r²SCAN gives Sr$_8$BiSb$_3$O$_2$ (Amm2, No. 38) a mean interatomic distance between antimony and its 9 nearest neighbouring atoms of 3.495 Å.
r²SCAN predicts that Ca$_3$ScNBiSb (C2/c, No. 15) has a mean interatomic distance between antimony and its 9 nearest neighbouring atoms of 3.252 Å and a mean interatomic distance between bismuth and its 9 nearest neighbouring atoms of 3.264 Å.